{"formula": "Pb2TiHfO6", "sg": "P4/mmm", "case": "at 2 GPa", "xc": "LDA+U", "remark": "doubtful", "effective mass of electrons [m_0]": 0.79}